Q: What does PBEsol give for Zn₅S₂Se₂Te (I-4m2)?
A: The minimum optical phonon frequency ω_min at the Γ point (imaginary modes negative) is 47.01 cm^-1.

Q: What does HSE06 give for Zn₂LiNi₂Ca (P-3m1)?
A: The K0 is 58 GPa.

Task: estimate the r2SCAN+D3(BJ) result for HfSe3 (P21/m).
Answer: average distance between each Se atom and its closest neighbour 2.472 angstrom

Q: What does optB88-vdW give for Ba2SrO3 (P-3m1)?
A: The hole effective mass (harmonic mean over directions) is 1.598 m_0.

Q: What does r2SCAN give for PdOsLa₂ (Amm2)?
A: The V/N is 24.2 Å³ per atom.

Task: estimate the MACE-MPA-0 (machine-learned potential) result for IrTi (Cmmm) (+0.75% biaxial strain in the (001) plane) (remark: without LO-TO splitting).
Answer: highest-frequency Γ mode without LO–TO splitting 272 cm^-1

Task: estimate the r2SCAN result for Cs₅HBrF₃ (Cm).
Answer: static relative permittivity 9.7

Task: estimate the PET-MAD-S 1.6 (machine-learned potential) result for fluorite-type Al₂Pt (Fm-3m).
Answer: minimum optical phonon frequency ω_min at the Γ point (imaginary modes negative) 231.8 cm^-1